{"compound": "I4/mmm BaO2(110) on R-3m RbSmO2(10-14)", "method": "r2SCAN+rVV10", "interfacial work of separation [J m-2]": 0.560, "minimum atom–atom distance between film and substrate [Å]": 2.82, "interfacial dipole shift [eV]": -0.144}
{"compound": "tetragonal Ba2HfS4(001)/orthorhombic GeAsSe(001) junction", "method": "r2SCAN+rVV10", "interfacial work of separation [J m-2]": 0.359, "minimum atom–atom distance between film and substrate [Å]": 3.31, "interfacial dipole shift [eV]": -0.382}
{"compound": "cubic TbZn(111)/rhombohedral Sb(0001) junction", "method": "r2SCAN+rVV10", "interfacial work of separation [J m-2]": 2.19, "minimum atom–atom distance between film and substrate [Å]": 2.85, "contact potential difference Φ(film) − Φ(substrate) [eV]": -1.68}
{"compound": "tetragonal Ga2AsP(112) [zincblende (110)]/cubic Dy2O3(110) junction", "method": "r2SCAN+rVV10", "interfacial work of separation [J m-2]": 1.46, "minimum atom–atom distance between film and substrate [Å]": 1.92, "interfacial dipole shift [eV]": 2.84}
{"compound": "orthorhombic PdSe2(001)/orthorhombic LaLuO3(100) junction", "method": "r2SCAN+rVV10", "interfacial work of separation [J m-2]": 0.508, "minimum atom–atom distance between film and substrate [Å]": 2.34, "interfacial dipole shift [eV]": 0.490}
{"compound": "rhombohedral CsGeI3(11-20)/cubic BaSnO3(110) junction", "method": "r2SCAN+rVV10", "interfacial work of separation [J m-2]": 0.372, "minimum atom–atom distance between film and substrate [Å]": 3.07, "interfacial dipole shift [eV]": -0.254}
{"compound": "tetragonal Cu2WS4(001)/tetragonal AlInAs2(001) [zincblende (100)] junction", "method": "r2SCAN+rVV10", "interfacial work of separation [J m-2]": 0.305, "minimum atom–atom distance between film and substrate [Å]": 2.94, "interfacial dipole shift [eV]": -0.184}
{"compound": "cubic MgAl2O4(110)/cubic GeTe(110) junction, lattice match 2", "method": "r2SCAN+rVV10", "interfacial work of separation [J m-2]": 0.907, "minimum atom–atom distance between film and substrate [Å]": 1.87, "interfacial dipole shift [eV]": 0.177}
{"compound": "cubic AlAs(110)/orthorhombic ScAlO3(100) junction", "method": "r2SCAN+rVV10", "interfacial work of separation [J m-2]": 0.912, "minimum atom–atom distance between film and substrate [Å]": 1.78, "interfacial dipole shift [eV]": 0.949}
{"compound": "P-3m1 Ge2Sb2Te5(0001) on P4/nmm AgLaOS(103)", "method": "r2SCAN+rVV10", "interfacial work of separation [J m-2]": 0.518, "minimum atom–atom distance between film and substrate [Å]": 2.80, "interfacial dipole shift [eV]": -0.145}
{"compound": "cubic ScAl3(111)/rhombohedral B13C2(0001) junction", "method": "r2SCAN+rVV10", "interfacial work of separation [J m-2]": 3.68, "minimum atom–atom distance between film and substrate [Å]": 2.16, "contact potential difference Φ(film) − Φ(substrate) [eV]": -0.878}
{"compound": "tetragonal HfSiS(001)/cubic BP(110) junction", "method": "r2SCAN+rVV10", "remark": "this method failed a lab check: work of separation", "interfacial work of separation [J m-2]": 0.291}